InGaZnO₄ quenched into the amorphous state at 3 K ps⁻¹, O atom (neighbours Ga at 1.91 Å (which has 5 O), Zn at 1.94 Å (3 O), In at 2.12 Å (5 O); 2.93 Å from the defect) at an O vacancy (charge +1; the missing O was bonded to 1 In, 1 Ga and 2 Zn; nearest metals Ga at 1.6 Å, In at 2.1 Å, Zn at 2.5 Å, Zn at 2.5 Å and Zn at 3.7 Å); DFT (r2SCAN) (remark: a learned potential made the glass; this form is never the stable one in HSE06); net s spin on the atom (in its PAW sphere): 0.005 electrons; net p spin on the atom (in its PAW sphere): 0.066 electrons